{"formula": "barium lanthanum zinc germanide (BaLaZn2Ge2)", "sg": "P-3m1", "case": "(0001) surface, terminated by a half layer of Ba, with ZnGe beneath", "xc": "r2SCAN", "γ_surf [J/m2]": 0.88}
{"formula": "nickel manganese selenide (NiMnSe2)", "sg": "P-3m1", "case": "(10-12) surface, Se-terminated, with NiMn beneath, from the bulk band edges", "xc": "r2SCAN", "EA [eV]": 4.63}
{"formula": "O4SiZr", "case": "interstitial Cu diffusion, zircon-type, q = +2, unpaired electrons: 1", "xc": "RPA+ on r2SCAN's orbitals", "remark": "this method missed its lab check", "Em along [0 0 1] [eV]": 0.29}
{"formula": "LaRh2Sn4", "sg": "Pnma", "case": "(100) surface, ending in half a plane of La over Sn", "xc": "r2SCAN", "average surface energy [J/m2]": 0.98, "mean tensile surface stress τ (in-plane average) [N/m]": 1.1}
{"formula": "β-Sr2SiO4", "sg": "P21/c", "case": "Li on Sr's site, site 4e at 0.31 0.16 0.08", "xc": "DD-RSH-CAM", "remark": "further charges may be stable", "E_ZPL (electron capture, initial charge 0) [eV]": 6.03, "lattice reorganization energy λ (e⁻ capture, initial q = 0) [eV]": 1.72, "avg. phonon energy (e⁻ capture at q = 0) [meV]": 67, "lower-bound Huang-Rhys factor for capture of an electron by the defect with charge 0": 25.8, "classical barrier for nonradiative electron capture in the 0 charge state [eV]": 2.71, "peak emission energy Eem for electron capture at charge 0 (if radiative) [eV]": 4.31}
{"formula": "strontium yttrium aluminum oxide (Sr6Y2Al4O15)", "sg": "C2", "case": "(20-1) surface, terminated by a half layer of Sr, with O beneath", "xc": "r2SCAN", "average surface energy [J/m2]": 1.30, "energy of occupied surface states above the valence band maximum [eV]": 0.48, "energy separation of unfilled surface states below the conduction-band bottom [eV]": 1.01, "mean tensile surface stress τ (in-plane average) [N/m]": -0.2}
{"formula": "Ga4HgP4Se", "sg": "R3m", "case": "P-site O, 3a site (0, 0, 0.05), most favorable growth conditions for the defect", "xc": "r2SCAN with HSE06 band edges", "E_f(q = +1, EF = E_VBM) [eV]": 1.93, "E_f(q = -1, EF = E_VBM) [eV]": 3.26}
{"formula": "Fe7Co", "sg": "R-3m", "case": "(0001) surface, ending in Fe over Fe, Fe and Fe", "xc": "r2SCAN", "work function φ [eV]": 3.75}
{"formula": "gold tin phosphide (Au3SnP7)", "sg": "P21/m", "case": "Sn monovacancy", "xc": "r2SCAN with HSE06 band edges", "remark": "further charges may be stable", "acceptor ionization energy (0/-) [eV]": 0.02, "(0/-) charge transition level below the CBM [eV]": 0.46, "(-/2-) charge transition level above the VBM [eV]": 0.07, "(-/2-) charge transition level below the CBM [eV]": 0.41, "(2-/3-) charge transition level above the VBM [eV]": 0.18, "(2-/3-) charge transition level below the CBM [eV]": 0.29}
{"formula": "huntite-type YGa3(BO3)4", "sg": "R32", "case": "(10-11) surface, ending in 2 O over Ga, from the bulk band edges", "xc": "HSE06", "ionisation energy [eV]": 8.88}
{"formula": "copper manganese telluride (CuMnTe4)", "sg": "P2/m", "case": "(10-1) surface, terminated by a half layer of Cu, with Te beneath", "xc": "r2SCAN+rVV10", "Cu surface-atom displacement along the outward normal, referenced to the slab center [Å]": -1.04}
{"formula": "CuInHfS4", "sg": "Imma", "case": "Sn on In's site", "xc": "DD-RSH-CAM", "remark": "further charges may be stable", "(+/-) charge transition level above the VBM [eV]": 1.50, "(+/-) charge transition level below the CBM [eV]": 0.15}
{"formula": "Zn2Ge3O8", "sg": "C2/m", "case": "(111) surface, ending in O over GeO, from the bulk band edges", "xc": "HSE06", "ionisation energy [eV]": 8.34}
{"formula": "Rh3PdIn4", "sg": "R-3m", "case": "(11-20) surface, ending in Rh3PdIn4 over Rh3PdIn4", "xc": "r2SCAN", "Rh surface-atom displacement along the outward normal, referenced to the slab center [Å]": -0.16, "Pd surface-atom displacement along the outward normal, referenced to the slab center [Å]": -0.10, "In surface-atom displacement along the outward normal, referenced to the slab center [Å]": 0.18}
{"formula": "cubic CdTe", "case": "Te-site Cl neighboring Cd-site Ga", "xc": "HSE06", "total magnetic moment in charge state +2 [μ_B]": 0, "total magnetic moment in charge state 0 [μ_B]": 0}
{"formula": "Al3B4HoO12", "sg": "R32", "case": "(01-12) surface, O-terminated, with HoBO (out of HoAlB2O2) and O beneath, from the bulk band edges", "xc": "HSE06", "remark": "4f levels left out", "EA [eV]": 0.93}
{"formula": "OSbSe", "sg": "C2", "xc": "HSE06", "calculated single-layer band gap [eV]": 2.47}
{"formula": "hafnium zirconium oxide (HfZrO4)", "sg": "Pc", "case": "Hf-site La neighboring Hf-site Mg, long-range-ordered alloy", "xc": "r2SCAN", "remark": "the host may rearrange around La_Hf–Mg_Hf(+2); the host may rearrange around La_Hf–Mg_Hf(+1)", "(2+/+) charge transition level above the VBM [eV]": -0.24}
{"formula": "titanium gallium nitride (Ti2GaN)", "sg": "P63/mmc", "case": "(10-10) surface, Ti2Ga-terminated, with Ti2Ga beneath and, on the other side, terminated by 2 N, with Ti2Ga beneath", "xc": "r2SCAN", "average surface energy [J/m2]": 2.37, "mean tensile surface stress τ (in-plane average) [N/m]": 0.3}
{"formula": "In4As3P", "sg": "P-43m", "case": "interstitial H, in the growth that favours it most", "xc": "r2SCAN+rVV10 with HSE06 band edges", "energy of defect formation with the Fermi level at the gap centre [eV]": 1.30}
{"formula": "monoclinic HfO2", "sg": "P21/c", "case": "Ti on Hf's site next to a vacancy of Hf", "xc": "PBE0", "remark": "the host may rearrange around Ti_Hf–v_Hf(0); the host may rearrange around Ti_Hf–v_Hf(-1); Ti_Hf–v_Hf can rearrange into a lower defect", "acceptor ionization energy (0/-) [eV]": 2.31}
{"formula": "CSi", "sg": "F-43m", "case": "interstitial Ar diffusion, 3C, q = 0", "xc": "HSE06", "E_mig for 3D diffusion [eV]": 1.71}
{"formula": "Ce3BeCrS7", "sg": "P63", "case": "(11-20) surface, ending in Ce over CeS2, 2 S, Ce and 2 S, from the bulk band edges", "xc": "r2SCAN", "ionisation energy [eV]": 3.08}
{"formula": "potassium platinum sulfide (KPt2S3)", "sg": "R-3m", "case": "Pt monovacancy, 9e (0.5, 0, 0), under optimal growth conditions for forming this defect", "xc": "r2SCAN with HSE06 band edges", "remark": "further charges may be stable", "energy of defect formation with the Fermi level at the gap centre [eV]": 1.32}